Simulation summary

## MgTiFe4 (space group F-43m), -0.5% uniaxial strain along [111]
SCAN+rVV10 results
remark: doubtful
calculated energy band gap: 0.0 eV

## As2SeSBr2 (space group Pm)
TASK results
CBM effective mass: 0.51 m₀

## Co-Ru-Ni-Cu compound Co2Ru4Ni6Cu3 (space group C2/m), uniaxial strain ∥ [010]: -2.25%
HSE06 results
remark: doubtful: the cells may be in different spin or electronic states, so their differences needn't come from the stated change
V/N: 12 Å³/atom

## C6H5FN2 (space group P-1)
HSE06+D3(BJ) results
V/N: 11 Å³/atom

## Zr3Ru3Ge2Si (space group P-62m)
r²SCAN+rVV10 results
V/N: 16 Å³/atom

## titanium zirconium carbide (Ti3ZrC4) (space group Cmmm)
OFR2 results
remark: doubtful: it includes the strain energy of another functional's geometry
formation energy: -1.0 eV per atom

## Fe-Co-Al compound FeCo5Al2 (space group I4/mmm)
MACE-MPA-0 (machine-learned potential) results
formation energy: -0.3 eV per atom

## Mn-Fe-Al compound MnFe2Al3 (space group Cmmm)
PBEsol results
lattice parameter a: 4.019 angstrom
b-axis lattice constant: 12.15 angstrom
unit-cell parameter c: 2.919 angstrom
crystallographic density D_x: 5.770 g/cm3
mean distance to the closest neighbouring atom: 2.460 angstrom
min. Mn–1NN distance: 2.484 angstrom

## NpCuPO (space group P4/nmm), uniaxial strain ∥ [001]: +0.8%
HSE06 results
magnetization M: 0.7 Bohr magnetons per atom

## yttrium manganese gallium boride (Y2Mn2Ga2B) (space group C2/m)
PET-OMat-S (machine-learned potential) results
formation energy: -0.4 eV per atom

## magnesium cadmium oxide (Mg3CdO4) (space group Cmmm)
HSE06 results
CBM effective mass: 0.31 m₀

## Sb8S9 (space group R-3m), uniaxial strain ∥ [1-100]: -2.4%
r²SCAN+D3(BJ) results
unit-cell parameter c: 97.15 angstrom
crystallographic density D_x: 4.930 g/cm3
mean distance to the closest neighbouring atom: 2.700 angstrom
min. S–1NN distance: 2.626 angstrom
d_max from S to its first coordination shell: 2.892 angstrom
average Poisson strain: 0.953 %

## NaAlSiO4 (space group I-4), ordering with I-4 symmetry, 33% of pairs unlike
r2SCAN results
calculated energy band gap: 4.2 eV

## V4Re5 (space group I4/mmm)
PET-OMat-S (machine-learned potential) results
formation energy: -0.3 eV per atom

## AlSiO3 (space group P-31m), +2% uniaxial strain along [1-100]
PBEsol results
calculated energy band gap: 5.1 eV

## lithium barium bismuth antimonide (Li2Ba2BiSb) (space group Imma), +2% biaxial strain parallel to (001)
GW (G0W0@r²SCAN) results
calculated energy band gap: 0.9 eV

## Ti3Al (space group P63/mmc), +1.2% biaxial strain in the (10-10) plane
HISS results
calculated energy band gap: 0.0 eV
observed: unstrained Ti3Al (P63/mmc): band gap = 0 eV (metallic, no gap)

## Mg-Zr-Sc compound Mg6Zr3Sc5 (space group Amm2), ordering with Amm2 symmetry, 25% of pairs unlike
PBEsol results
DOS near E_F (about ±0.4 eV): 0.913 states/eV per atom
energy measured from that of the Amm2 ordering with an unlike-pair fraction of 62%: 9.061 meV/atom

## Sn3Si2 (space group Imma)
r2SCAN results
formation energy: 0.2 eV per atom

## Fe-Co-Ga compound FeCo5Ga4 (space group P4/mmm)
PBEsol results
magnetization M: 0.5 Bohr magnetons per atom

## niobium cobalt germanide (NbCo2Ge) (space group Fm-3m)
rMGGAC results
DOS near E_F (about ±0.2 eV): 0.342 states/eV per atom
mean magnitude of the group velocity on the Fermi surface: 4.139 10⁵ m/s
spin polarization near the Fermi level: 88.63 %
maximum local spin moment: 1.465 μ_B

## carbon disulfide (space group Cmce), at p = 1 GPa
r²SCAN+D3(BJ) results
remark: doubtful
CBM effective mass: 0.84 m₀

## Be2GeSiAs4 (space group Ama2)
PBEsol results
calculated energy band gap: 0.2 eV

## Cd6MgZnS6Se2 (space group Fmm2), +3.6% biaxial strain parallel to (010)
LDA results
calculated energy band gap: 0.5 eV